{"compound": "neutral F atom loss from gas-phase WF6(thf) on electron-impact ionization, e⁻ + WF6(thf) → WF5(thf)⁺ + F + 2 e⁻", "system": "thf: tetrahydrofuran", "method": "r2SCAN-D4//ωB97X-D3(BJ)", "remark": "not checked against measurements", "thermochemical threshold at 0 K [eV]": 11.43}
{"compound": "monoclinic HfO2", "space_group": "P21/c", "system": "La on Hf's site next to Nb on Hf's site, charge +1, spin 1/2, about C1 symmetry, nucleus: Nb with 7 O at 1.87 to 2.27 Å, part of the defect, 4.62 Å from the atom with the most spin", "method": "DD-PBE0 on HSE06 geometries", "remark": "not checked against measurements; the sign means little, as η is near 1", "eQV_zz/h of the ⁹³Nb nucleus [MHz]": 73.4}
{"compound": "beta-Si3N4 (0001) surface, 6.0 NH2/nm² + 6.0 NH/nm²", "system": "reaction N-H* + B2H6 → N-B2H5* + H2 (first ligand exchange), 1.50 nm² supercell", "method": "ωB97M-V//r2SCAN+rVV10", "remark": "r2SCAN+rVV10 missed its lab check on barriers; a higher saddle may lie on the way; other bonds change too; the saddle covers only a later part of the step; the saddle covers only part of the step", "activation energy of the reverse reaction starting from the adsorbed products [eV]": 1.72}
{"compound": "[Al(C2H4NO2)3] dissolved in water", "system": "octahedral, singlet, ligand bound by 3 amine N and 3 carboxyl O; ligand, in any protonation state: glycinate", "method": "ωB97M-V/SMD//B3LYP-D4 with no outer waters", "minimum WBI of the Al–O bonds to the ligand's carboxyl donor atoms": 0.41, "largest Wiberg bond index between Al and a carboxyl O of the ligand": 0.42, "lowest aluminum–amine N Wiberg bond order": 0.35, "maximum Al–N_amine Wiberg bond order to the ligand": 0.36}
{"compound": "ordered Hf0.5Zr0.5O2", "space_group": "Pc", "system": "Ta_Hf-Al_Hf complex, polar orthorhombic phase, Hf and Zr in alternate (001) planes, charge -1, spin 1/2, about C1 symmetry, nucleus: Zr with 7 O at 2.02 to 2.31 Å, 3.43 Å from the atom with the most spin", "method": "PBEsol on HSE06 geometries", "remark": "hardly checked against measurements for such a metal; the isotropic part is numerically unsure by about 3 MHz; the isotropic part lacks core polarization", "⁹¹Zr isotropic hyperfine coupling constant [MHz]": -5.80}
{"compound": "stibnite Sb2S3", "space_group": "Pnma", "system": "F_S, Wyckoff 4c, CN = 3 (Sb), d_avg = 2.75 Å", "method": "HSE06", "remark": "a further charge may be stable; this method missed its lab check", "most positive stable charge state [e]": 1, "lowest value of q among the stable charge states [e]": -1}
{"compound": "2H-AlN", "system": "Ru_i, in the q = +2 charge state", "method": "PBEsol", "ruthenium–nitrogen distance for the 3 closest nitrogen neighbors [Å]": 2.13, "k_stretch(Ru–N) for the 3 nearest N atoms [eV/Å²]": 10.8, "ruthenium–nitrogen separation for the 4th to 6th closest neighbouring nitrogen atoms [Å]": 2.20, "Ru–N stretching force constant for the 4th to 6th nearest N atoms [eV/Å²]": 6.6, "ruthenium–aluminum distance for the 3 closest aluminum neighbors [Å]": 2.23, "k_stretch(Ru–Al) for the 3 nearest Al atoms [eV/Å²]": 14.4}
{"compound": "Hf silicate Hf-O scission by HF with H3O⁺ (aqueous, cluster model HfF3-OSi(OH)3)", "system": "3 further explicit waters, etchant at 1 mol/L, its parts already together, a second alternative to the lowest path found, a path on which the metal first binds the new group", "method": "r2SCAN-D4/SMD//B3LYP-D4", "remark": "this method missed its lab check; the metal has fewer neighbors than in many solids, so may react far more easily than its film; the metal may hold too few waters; ωB97M-V's barriers on metals are below measured ones; forms with a further bridge, which can be much lower, were left out", "effective activation Gibbs energy at 25 °C (maximum rise above the lowest preceding minimum, reactants included) [kJ mol⁻¹]": 33.4}